Computed values

Q: What does HSE06 give for Ta at the Hf position (Ta_{Hf}) in monoclinic hafnium oxide (charge -1, spin 1, about C1 symmetry, nucleus: Hf with 7 O at 2.06 to 2.24 Å, 4.04 Å from the atom with the most spin) (remark: hardly checked against measurements for such a metal; the isotropic part lacks core polarization)?
A: The principal ¹⁷⁷Hf hyperfine value (smallest in size) is 3.36 MHz, the principal ¹⁷⁷Hf hyperfine value (middle in size) is 3.49 MHz and the principal ¹⁷⁷Hf hyperfine value (largest in size) is 4.38 MHz.